Calculated properties

PBEsol predicts that Sn3Cu [P63/mmc] (remark: doubtful) has an electronic density of states near the Fermi level (within about 0.2 eV) of 0.545 states/eV per atom.